Relaxed structures from a DFT study of CH2CH2I adsorbed on Rh(111) precovered with 3.0 CH2CHCH2 per nm²

They can include metastable forms and reference structures, such as a clean host or a free molecule. Learned potentials proposed many of the starting structures, and made any amorphous part.

A slab (C11H19IRh64), relaxed in rev-vdW-DF2 with the first 32 atoms held:
95
Lattice="10.7803 0 0 -5.3901 9.336 0 0 0 25" pbc="T T F"
Rh 0 1.556 6
Rh 2.695 1.556 6
Rh 5.39 1.556 6
Rh 8.085 1.556 6
Rh -1.347 3.89 6
Rh 1.347 3.89 6
Rh 4.043 3.89 6
Rh 6.738 3.89 6
Rh -2.695 6.224 6
Rh 0 6.224 6
Rh 2.695 6.224 6
Rh 5.39 6.224 6
Rh -4.043 8.558 6
Rh -1.348 8.558 6
Rh 1.348 8.558 6
Rh 4.043 8.558 6
Rh 1.347 0.778 8.2
Rh 4.043 0.778 8.2
Rh 6.738 0.778 8.2
Rh 9.433 0.778 8.2
Rh 0 3.112 8.2
Rh 2.695 3.112 8.2
Rh 5.39 3.112 8.2
Rh 8.085 3.112 8.2
Rh -1.347 5.446 8.2
Rh 1.347 5.446 8.2
Rh 4.043 5.446 8.2
Rh 6.738 5.446 8.2
Rh -2.695 7.78 8.2
Rh 0 7.78 8.2
Rh 2.695 7.78 8.2
Rh 5.39 7.78 8.2
Rh -0.013 4.683 10.348
Rh 10.771 0.009 10.4
Rh 1.335 2.331 10.36
Rh 4.037 2.349 10.363
Rh 6.742 2.337 10.356
Rh 9.424 2.338 10.375
Rh 2.696 4.673 10.382
Rh 5.384 4.665 10.399
Rh 8.074 4.673 10.379
Rh -1.351 7.01 10.371
Rh 1.353 7.007 10.396
Rh 4.04 6.988 10.38
Rh 6.732 6.984 10.37
Rh -2.699 9.328 10.39
Rh 0 9.329 10.383
Rh 2.693 9.319 10.404
Rh 2.677 1.568 12.493
Rh 5.379 1.583 12.483
Rh 8.076 1.554 12.497
Rh 1.292 3.889 12.479
Rh 0.003 6.224 12.488
Rh 5.401 6.204 12.521
Rh -4.01 8.575 12.541
Rh -1.371 3.905 12.61
Rh 6.739 3.851 12.609
Rh -2.665 6.245 12.596
Rh 2.669 6.186 12.646
Rh -1.347 8.599 12.627
Rh 4.013 8.569 12.56
Rh 0.003 1.584 12.677
Rh 4.021 3.871 12.724
Rh 1.34 8.582 12.737
C 7.267 3.678 14.648
C -2.218 4.355 14.596
C -2.233 5.811 14.625
C 2.636 5.616 14.687
C 0.347 8.274 14.745
C -0.993 8.847 14.689
C -0.05 1.779 14.796
C 3.729 3.301 14.778
C 3.787 4.72 14.757
I 5.466 8.006 14.774
C 1.537 9.047 14.813
H 0.448 2.763 14.914
H 1.674 5.129 14.919
H 4.358 0.577 14.954
H 6.826 0.782 15.016
H 7.309 2.637 14.993
H 2.765 2.81 14.952
H 4.736 5.181 15.045
H -1.292 6.253 14.963
H 0.429 7.208 14.984
H 9.672 1.866 15.084
H -1.35 3.856 15.052
H -3.1 6.264 15.13
H 4.593 2.755 15.165
H 6.475 4.239 15.167
H 2.758 6.553 15.247
H -1.778 8.273 15.194
H 2.447 8.601 15.22
H 1.73 0.741 15.549
C 0.637 0.78 15.627
H 0.284 0.666 16.662

A slab (C11H19IRh64), relaxed in rev-vdW-DF2 with the first 32 atoms held:
95
Lattice="10.7803 0 0 -5.3901 9.336 0 0 0 25" pbc="T T F"
Rh 0 1.556 6
Rh 2.695 1.556 6
Rh 5.39 1.556 6
Rh 8.085 1.556 6
Rh -1.347 3.89 6
Rh 1.347 3.89 6
Rh 4.043 3.89 6
Rh 6.738 3.89 6
Rh -2.695 6.224 6
Rh 0 6.224 6
Rh 2.695 6.224 6
Rh 5.39 6.224 6
Rh -4.043 8.558 6
Rh -1.348 8.558 6
Rh 1.348 8.558 6
Rh 4.043 8.558 6
Rh 1.347 0.778 8.2
Rh 4.043 0.778 8.2
Rh 6.738 0.778 8.2
Rh 9.433 0.778 8.2
Rh 0 3.112 8.2
Rh 2.695 3.112 8.2
Rh 5.39 3.112 8.2
Rh 8.085 3.112 8.2
Rh -1.347 5.446 8.2
Rh 1.347 5.446 8.2
Rh 4.043 5.446 8.2
Rh 6.738 5.446 8.2
Rh -2.695 7.78 8.2
Rh 0 7.78 8.2
Rh 2.695 7.78 8.2
Rh 5.39 7.78 8.2
Rh 1.353 2.333 10.342
Rh -0.005 4.691 10.337
Rh 4.045 2.349 10.365
Rh 6.738 2.349 10.369
Rh 9.426 2.326 10.351
Rh 2.703 4.684 10.379
Rh 5.387 4.672 10.388
Rh 8.071 4.676 10.375
Rh -1.353 7.017 10.398
Rh 1.363 7.012 10.4
Rh 4.032 6.999 10.405
Rh 6.724 6.994 10.363
Rh -2.692 9.324 10.368
Rh 0.003 9.329 10.389
Rh 2.689 9.324 10.399
Rh 5.373 9.33 10.4
Rh 2.678 1.56 12.485
Rh 5.381 1.595 12.485
Rh 8.081 1.563 12.496
Rh -1.333 3.899 12.486
Rh 1.313 3.872 12.471
Rh -0.021 6.217 12.498
Rh 5.373 6.243 12.504
Rh -4.056 8.543 12.51
Rh -0.009 1.555 12.555
Rh 4.006 3.863 12.624
Rh -2.694 6.216 12.611
Rh 1.321 8.606 12.649
Rh 6.754 3.887 12.735
Rh -1.384 8.58 12.72
Rh 4.045 8.572 12.699
Rh 2.645 6.198 12.752
C 0.749 9.048 14.643
C 3.657 3.918 14.694
C 6.92 4.854 14.741
C -2.788 5.84 14.683
C -0.573 8.43 14.746
C -1.777 9.189 14.748
H 6.111 0.802 14.807
C 7.142 3.452 14.797
H 1.168 5.092 14.849
C 3.314 5.328 14.774
C 1.982 5.824 14.765
C 4.259 8.553 14.8
H 3.684 0.938 14.895
H 2.835 3.235 14.947
H 8.168 3.112 14.974
H 5.932 5.233 15.009
H -1.806 5.455 14.999
H 5.23 8.077 15.03
I 0.17 2.01 15.118
H 4.102 6.007 15.108
H -0.612 7.387 15.074
H 3.461 7.861 15.108
H -2.698 8.753 15.141
H 6.371 2.804 15.221
H 4.582 3.635 15.205
H -3.038 6.792 15.167
H 1.769 6.767 15.269
H 1.533 8.593 15.26
H 8.501 0.955 15.474
C 9.455 0.441 15.639
H 9.635 0.288 16.715

A slab (C11H19IRh64), relaxed in rev-vdW-DF2 with the first 32 atoms held:
95
Lattice="10.7803 0 0 -5.3901 9.336 0 0 0 25" pbc="T T F"
Rh 0 1.556 6
Rh 2.695 1.556 6
Rh 5.39 1.556 6
Rh 8.085 1.556 6
Rh -1.347 3.89 6
Rh 1.347 3.89 6
Rh 4.043 3.89 6
Rh 6.738 3.89 6
Rh -2.695 6.224 6
Rh 0 6.224 6
Rh 2.695 6.224 6
Rh 5.39 6.224 6
Rh -4.043 8.558 6
Rh -1.348 8.558 6
Rh 1.348 8.558 6
Rh 4.043 8.558 6
Rh 1.347 0.778 8.2
Rh 4.043 0.778 8.2
Rh 6.738 0.778 8.2
Rh 9.433 0.778 8.2
Rh 0 3.112 8.2
Rh 2.695 3.112 8.2
Rh 5.39 3.112 8.2
Rh 8.085 3.112 8.2
Rh -1.347 5.446 8.2
Rh 1.347 5.446 8.2
Rh 4.043 5.446 8.2
Rh 6.738 5.446 8.2
Rh -2.695 7.78 8.2
Rh 0 7.78 8.2
Rh 2.695 7.78 8.2
Rh 5.39 7.78 8.2
Rh 0 0.002 10.382
Rh 2.688 0.004 10.379
Rh -1.347 2.339 10.382
Rh 1.328 2.343 10.388
Rh 4.031 2.341 10.368
Rh 6.748 2.339 10.357
Rh -2.692 4.676 10.369
Rh -0.004 4.67 10.414
Rh 2.677 4.681 10.388
Rh 5.384 4.673 10.379
Rh -1.353 6.996 10.369
Rh 1.343 6.999 10.382
Rh 4.042 7.001 10.382
Rh 6.734 7.004 10.381
Rh 0.001 9.325 10.357
Rh 2.707 9.329 10.371
Rh 2.702 1.523 12.546
Rh 5.413 1.543 12.513
Rh 4.075 3.901 12.546
Rh 6.715 3.877 12.494
Rh 4.064 8.546 12.496
Rh -1.347 8.585 12.494
Rh -0.021 1.524 12.611
Rh 8.068 1.568 12.605
Rh -1.395 3.906 12.611
Rh 1.305 3.915 12.559
Rh -2.717 6.237 12.608
Rh 5.392 6.197 12.613
Rh -0.037 6.258 12.611
Rh 2.712 6.259 12.612
Rh -4.018 8.571 12.613
Rh 1.329 8.568 12.605
C -0.661 1.254 14.63
C 8.921 2.072 14.602
C 5.988 5.995 14.64
C -3.508 6.695 14.602
C 2.624 6.947 14.631
C 1.317 7.577 14.601
C -3.541 8.157 14.639
I 2.748 3.082 14.723
C -1.725 3.52 14.673
C 0.129 6.739 14.673
H 9.949 0.205 14.907
H 7.97 1.624 14.946
H 3.447 7.619 14.909
H -2.605 8.643 14.949
H 1.23 8.626 14.944
H 8.171 4.05 15.046
H 6.033 4.943 14.951
H -2.63 6.186 15.034
H -0.771 7.242 15.045
H -0.793 3.881 15.131
H 0.281 5.751 15.132
H 0.211 1.677 15.152
H 2.692 5.981 15.153
H 5.175 6.527 15.156
H -4.406 8.598 15.156
H 5.901 2.697 15.843
H 4.683 0.56 15.854
C 5.376 0.818 16.66
C 6.036 1.976 16.654
H 6.731 2.251 17.45
H 5.497 0.086 17.462

A slab (C11H19IRh64), relaxed in rev-vdW-DF2 with the first 32 atoms held:
95
Lattice="10.7803 0 0 -5.3901 9.336 0 0 0 25" pbc="T T F"
Rh 0 1.556 6
Rh 2.695 1.556 6
Rh 5.39 1.556 6
Rh 8.085 1.556 6
Rh -1.347 3.89 6
Rh 1.347 3.89 6
Rh 4.043 3.89 6
Rh 6.738 3.89 6
Rh -2.695 6.224 6
Rh 0 6.224 6
Rh 2.695 6.224 6
Rh 5.39 6.224 6
Rh -4.043 8.558 6
Rh -1.348 8.558 6
Rh 1.348 8.558 6
Rh 4.043 8.558 6
Rh 1.347 0.778 8.2
Rh 4.043 0.778 8.2
Rh 6.738 0.778 8.2
Rh 9.433 0.778 8.2
Rh 0 3.112 8.2
Rh 2.695 3.112 8.2
Rh 5.39 3.112 8.2
Rh 8.085 3.112 8.2
Rh -1.347 5.446 8.2
Rh 1.347 5.446 8.2
Rh 4.043 5.446 8.2
Rh 6.738 5.446 8.2
Rh -2.695 7.78 8.2
Rh 0 7.78 8.2
Rh 2.695 7.78 8.2
Rh 5.39 7.78 8.2
Rh 5.381 0.001 10.342
Rh 0.001 0.01 10.357
Rh 2.69 0.016 10.378
Rh 8.085 0.008 10.374
Rh 1.337 2.33 10.393
Rh 4.032 2.345 10.383
Rh 6.745 2.345 10.381
Rh 9.427 2.336 10.388
Rh -2.701 4.681 10.36
Rh 0.003 4.67 10.367
Rh 2.7 4.658 10.357
Rh 5.382 4.676 10.399
Rh -4.044 7.005 10.389
Rh -1.358 7 10.393
Rh 1.343 6.995 10.368
Rh 4.054 7.002 10.388
Rh 5.399 1.544 12.498
Rh -1.36 3.927 12.505
Rh 1.317 3.897 12.496
Rh 6.732 3.891 12.503
Rh 2.695 6.228 12.505
Rh -4.051 8.596 12.5
Rh -1.349 8.562 12.504
Rh 1.327 8.561 12.504
Rh 4.024 8.558 12.501
Rh -0.039 1.568 12.638
Rh 4.031 3.885 12.613
Rh -2.701 6.241 12.632
Rh 2.704 1.548 12.728
Rh 8.053 1.563 12.731
Rh 0.022 6.224 12.662
Rh 5.384 6.257 12.74
C 8.889 1.091 14.731
C -0.526 1.608 14.699
C 2.761 2.538 14.729
C 3.836 3.523 14.686
C 0.455 6.179 14.726
C -3.089 6.29 14.705
C 2.993 1.138 14.813
C 7.729 1.91 14.819
C 6.291 5.884 14.751
C 5.201 6.797 14.81
H 1.124 8.262 14.773
H 8.769 0.02 14.944
H 1.458 5.739 14.864
H 4.013 0.803 15.032
H -0.443 2.653 15.035
H 1.757 2.913 14.955
H 4.804 3.136 15.035
H 6.094 4.837 15.002
H -2.9 7.317 15.048
H 5.431 7.854 14.993
H 7.856 2.969 15.071
H 2.212 0.483 15.206
H 0.208 0.956 15.189
H 6.799 1.464 15.185
H 3.579 4.483 15.152
H -0.288 5.519 15.199
H -2.398 5.569 15.161
H 4.244 6.474 15.226
C 0.395 7.569 15.235
H -0.606 8.014 15.255
I 1.049 7.698 17.396

A slab (C11H19IRh64), relaxed in rev-vdW-DF2 with the first 32 atoms held:
95
Lattice="10.7803 0 0 -5.3901 9.336 0 0 0 25" pbc="T T F"
Rh 0 1.556 6
Rh 2.695 1.556 6
Rh 5.39 1.556 6
Rh 8.085 1.556 6
Rh -1.347 3.89 6
Rh 1.347 3.89 6
Rh 4.043 3.89 6
Rh 6.738 3.89 6
Rh -2.695 6.224 6
Rh 0 6.224 6
Rh 2.695 6.224 6
Rh 5.39 6.224 6
Rh -4.043 8.558 6
Rh -1.348 8.558 6
Rh 1.348 8.558 6
Rh 4.043 8.558 6
Rh 1.347 0.778 8.2
Rh 4.043 0.778 8.2
Rh 6.738 0.778 8.2
Rh 9.433 0.778 8.2
Rh 0 3.112 8.2
Rh 2.695 3.112 8.2
Rh 5.39 3.112 8.2
Rh 8.085 3.112 8.2
Rh -1.347 5.446 8.2
Rh 1.347 5.446 8.2
Rh 4.043 5.446 8.2
Rh 6.738 5.446 8.2
Rh -2.695 7.78 8.2
Rh 0 7.78 8.2
Rh 2.695 7.78 8.2
Rh 5.39 7.78 8.2
Rh 5.378 0.009 10.387
Rh 8.079 0.011 10.36
Rh 10.775 0.003 10.358
Rh -1.351 2.349 10.378
Rh 1.352 2.333 10.361
Rh 4.045 2.343 10.384
Rh 6.725 2.338 10.384
Rh -0.019 4.668 10.375
Rh 2.7 4.674 10.386
Rh 5.39 4.66 10.383
Rh 8.076 4.662 10.386
Rh -1.345 7.019 10.375
Rh 1.351 6.993 10.375
Rh 4.028 6.998 10.38
Rh 6.729 6.999 10.36
Rh -2.69 9.333 10.378
Rh 2.68 1.579 12.495
Rh 8.066 1.552 12.495
Rh 1.324 3.887 12.495
Rh -2.708 6.248 12.497
Rh -0.012 6.227 12.499
Rh 5.399 6.226 12.492
Rh 1.354 8.558 12.501
Rh 4.007 8.563 12.545
Rh 5.399 1.544 12.624
Rh 0.005 1.579 12.554
Rh 4.01 3.894 12.632
Rh 6.735 3.916 12.637
Rh -4.041 8.542 12.562
Rh -1.344 3.903 12.709
Rh 2.671 6.237 12.717
Rh -1.351 8.55 12.71
C 4.092 0.22 14.707
C 5.284 1.059 14.684
C 8.534 3.479 14.715
C 7.213 4.096 14.691
C 3.623 4.236 14.684
C 3.485 5.687 14.716
C -1.019 4.19 14.805
C 2.247 6.38 14.81
C -1.289 8.138 14.812
I 5.366 9.331 14.751
H 3.138 0.735 14.886
H 8.562 2.396 14.903
H 4.402 6.261 14.91
H 6.211 0.546 14.984
H 2.717 3.683 14.971
H 7.199 5.158 14.98
H -0.128 3.652 15.143
H -1.05 5.252 15.07
H 1.348 5.812 15.07
H -2.2 7.633 15.147
H -0.354 7.64 15.087
H 5.16 2.019 15.194
H 6.445 3.518 15.215
H 4.513 3.866 15.203
H 2.254 7.419 15.154
H 3.372 2.222 17.302
H 1.585 3.938 17.353
C 2.326 1.956 17.468
C 1.365 2.877 17.495
H 2.11 0.895 17.613
H 0.319 2.612 17.661

A slab (C9H15Rh64), relaxed in rev-vdW-DF2 with the first 32 atoms held:
88
Lattice="10.7803 0 0 -5.3901 9.336 0 0 0 25" pbc="T T F"
Rh 0 1.556 6
Rh 2.695 1.556 6
Rh 5.39 1.556 6
Rh 8.085 1.556 6
Rh -1.347 3.89 6
Rh 1.347 3.89 6
Rh 4.043 3.89 6
Rh 6.738 3.89 6
Rh -2.695 6.224 6
Rh 0 6.224 6
Rh 2.695 6.224 6
Rh 5.39 6.224 6
Rh -4.043 8.558 6
Rh -1.348 8.558 6
Rh 1.348 8.558 6
Rh 4.043 8.558 6
Rh 1.347 0.778 8.2
Rh 4.043 0.778 8.2
Rh 6.738 0.778 8.2
Rh 9.433 0.778 8.2
Rh 0 3.112 8.2
Rh 2.695 3.112 8.2
Rh 5.39 3.112 8.2
Rh 8.085 3.112 8.2
Rh -1.347 5.446 8.2
Rh 1.347 5.446 8.2
Rh 4.043 5.446 8.2
Rh 6.738 5.446 8.2
Rh -2.695 7.78 8.2
Rh 0 7.78 8.2
Rh 2.695 7.78 8.2
Rh 5.39 7.78 8.2
Rh 1.347 2.337 10.348
Rh 6.729 2.345 10.365
Rh 9.418 2.34 10.359
Rh 4.042 2.35 10.37
Rh -0.012 4.688 10.356
Rh 2.702 4.678 10.383
Rh 5.39 4.657 10.406
Rh 8.069 4.682 10.377
Rh -1.353 7.014 10.38
Rh 1.352 7.011 10.394
Rh 4.037 6.987 10.368
Rh 6.736 6.989 10.38
Rh -2.683 9.333 10.373
Rh -0.004 9.334 10.389
Rh 2.672 9.324 10.379
Rh 5.382 9.325 10.365
Rh -0.007 1.541 12.519
Rh 8.102 1.538 12.495
Rh 2.658 1.564 12.503
Rh 5.38 1.587 12.49
Rh 1.304 3.878 12.491
Rh 0.002 6.219 12.494
Rh 5.393 6.246 12.515
Rh -4.058 8.571 12.525
Rh 4.049 8.555 12.517
Rh -1.322 3.871 12.56
Rh 2.677 6.211 12.625
Rh -2.689 6.25 12.615
Rh -1.365 8.602 12.631
Rh 4.018 3.879 12.716
Rh 6.759 3.863 12.653
Rh 1.346 8.581 12.717
C -2.523 4.496 14.582
C 7.08 3.701 14.75
H -1.537 3.97 14.652
C 3.817 4.85 14.73
C 2.678 5.754 14.684
C -2.51 5.93 14.701
C 0.377 8.306 14.737
C -0.946 8.918 14.675
C 3.724 3.433 14.794
C 1.583 9.057 14.788
H 4.44 0.656 14.908
H 6.888 0.794 14.981
H 7.243 2.661 15.045
H 2.742 2.985 14.988
H 1.72 5.289 14.961
H 4.779 5.323 14.961
H -1.562 6.353 15.043
H 0.426 7.24 14.99
H 4.567 2.862 15.189
H -3.392 6.386 15.171
H 2.849 6.706 15.199
H -1.75 8.394 15.204
H 2.494 8.61 15.19
H 6.253 4.182 15.279
